Formula, System, Theory, Remark, Result
Langmuir–Hinshelwood step MoF6* + SiH3* → MoF5* + SiH3F* on Mo(110), -, rev-vdW-DF2, "this method puts whole depositions too far uphill; an adsorbed state has a lower form, perhaps behind a barrier", reaction energy (each species adsorbed separately) -2.07 eV
bare Ru(0001), "reaction [CH3S]* + Ru(tmm)(CO)3 → [CH3S]Ru(tmm)(CO)2* + CO (Ru(tmm)(CO)3 = tricarbonyl(trimethylenemethane)ruthenium) at a full inhibitor layer of methanethiol (bound by MeSH → CH3S* + ½ H2; 6.3 per nm²), less one molecule per cell,, 1.57 nm² cell", rev-vdW-DF2//r2SCAN+rVV10, not checked against measurements; a spectator ligand has slipped on or left its metal; the separated products may be too high, reaction energy (from the separated reactants to the separated products) 0.91 eV
"methylated amorphous SiO2 (a model of SiOCH), with 2.8 Si-CH3 and 1.4 OH per nm²", "reaction Mo(cht)(CO)3 → Mo(cht)(CO)2* + CO (Mo(cht)(CO)3 = tricarbonyl(cycloheptatriene)molybdenum), 1.45 nm² cell", ωB97M-V//r2SCAN+rVV10, not checked against measurements; one patch of a glass that a learned potential made; the slab may have a lower form, reaction energy (from the separated reactants to the adsorbed products) 0.44 eV; reaction energy (from the separated reactants to the separated products) 0.61 eV; desorption energy of the gaseous product 0.17 eV